formula; symmetry; system; method; density of states within about 0.4 eV of the Fermi energy [states/eV per atom]
Nb3W5; Im-3m; neutral vacancy on the tungsten sublattice (next to 6 Nb and 2 W), 32-site supercell; HSE03; 0.561
diplatinum silicide (Pt2Si); P-62m; aluminum substitutional on platinum (11-fold site), Al doping level: 5.56%; DFT (PBEsol); 0.197